DFT results

Calculations on the band of the rock of CH3 bonded to N (mixed with the rock of CH3 bonded to C; the lower in wavenumber of 2 such; 6 modes per cell) at the reacting site after the step Si-H* + Hf(NEtMe)4 → Si-Hf(NEtMe)3* + HNEtMe on H–Si(111) (one Si–H bond per surface Si) (1.2 nm² cell) with rev-vdW-DF2 (remark: not checked against measurements; the product may have lower forms) yield an infrared band strength per cell for out-of-plane polarisation of 11 km/mol.

With PBEsol, we obtain for the band of the Si-Si stretch of SiH3 bonded to Si (mixed with the motion of the slab's own bonds; one mode per cell) at the reacting site after the step SiH4(g) → SiH3* + H* (at the two atoms of one dimer (bare Si and bare Si)) on clean Si0.5Ge0.5(001)-2×1 (2.5 nm² cell) (remark: not checked against measurements; the product may have lower forms; rough, from few k-points) an in-plane infrared intensity I_x + I_y per cell of 0.5 km/mol.

With r2SCAN+rVV10, we obtain for the band of the antisymmetric Hf-O stretch of O bonded to three Hf (mixed with the skeletal bend at Hf bonded to Cl and six O; one mode per cell) at the reacting site before the step O-H* + O-HfCl3* → (O)2HfCl2* + HCl (earlier: HfCl4 binds at O-H and loses Cl as HCl) on hydroxylated monoclinic HfO₂(1̄11) with terminal and bridging OH densities of 2.3 and 2.3 nm⁻² respectively (1.3 nm² cell) (remark: not checked against measurements) an infrared band strength per cell for out-of-plane polarisation of 85 km/mol.

With PBEsol, we obtain for the band of the bend of OH bonded to Si (mixed with the Si-O stretch of OH bonded to Si; the lower in wavenumber of 2 such; 2 modes per cell) at the reacting site before the step O-H* + O-HfCl3* → (O)2HfCl2* + HCl (earlier: HfCl4 binds at O-H and loses Cl as HCl) on amorphous SiO2 with 4.1 OH per nm² (1.5 nm² cell) (remark: not checked against measurements; one small patch, and a learned potential made the glass; rough, from few k-points) an in-plane infrared intensity I_x + I_y per cell of 590 km/mol.

Calculations on the band of the rock of CH3 bonded to Si (mixed with the antisymmetric Si-C stretch of CH3 bonded to Si; the 3rd highest in wavenumber of 3 such; 3 modes per cell) at the reacting site after the step O-H* + SiMe3(NMe2) → O-SiMe3* + HNMe2 on hydroxylated bixbyite In2O3(111), with 3.4 bridging OH per nm² (1.8 nm² cell) with rev-vdW-DF2 (remark: not checked against measurements; the product may have lower forms) yield an infrared band strength per cell for out-of-plane polarisation of 0.6 km/mol.

Calculations on the band of the wag of NH2 bonded to Si (3 modes per cell) on β-Si₃N₄(0001) surface terminated with 6.0 NH₂ and 6.0 NH per nm² (1.5 nm² cell) with rev-vdW-DF2 (remark: not checked against measurements; less sure, as it couples to atoms that were held) yield an infrared band strength per cell for out-of-plane polarisation of 7.3 km/mol.

With PBEsol, we obtain for the band of the bend of OH bonded to three Al (the higher in wavenumber of 2 such; one mode per cell) on a-Al₂O₃ terminated by OH at an areal density of 7.2 nm⁻² (1.1 nm² cell) (remark: not checked against measurements; one small patch, and a learned potential made the glass; rough, from few k-points) an in-plane infrared intensity I_x + I_y per cell of 550 km/mol.

With PBEsol, we obtain for the band of the wag of AsH2 bonded to Ge (one mode per cell) at the reacting site after the step AsH3(g) + H* → AsH2* + H2(g) (at a surface Ge atom) on H-terminated Ge(111) (1.2 nm² cell) (remark: not checked against measurements; the product may have lower forms) an infrared band strength per cell for out-of-plane polarisation of 2.1 km/mol.

With rev-vdW-DF2, we obtain for the band of the torsion of CH3 bonded to N (mixed with the torsion of CH3 bonded to C; one mode per cell) at the reacting site after the step N-H* + Hf(NEtMe)4 → N-Hf(NEtMe)3* + HNEtMe on AlN(101̄0) fully covered with Al–NH₂ and N–H groups (one adsorbate per top-layer Al or N) (0.9 nm² cell) (remark: not checked against measurements; the product may have lower forms; less sure, as it couples to atoms that were held) an infrared band strength per cell for out-of-plane polarisation of 0.0 km/mol.

Calculations on the band of the symmetric Ru-O stretch of O bonded to three Ru (one mode per cell) at the reacting site after the step MoO2Cl2 → MoOCl2* + O* on uncovered (0001) face of ruthenium (1.0 nm² cell) with rev-vdW-DF2 (remark: not checked against measurements; the product may have lower forms) yield an infrared band strength per cell for out-of-plane polarisation of 1.8 km/mol.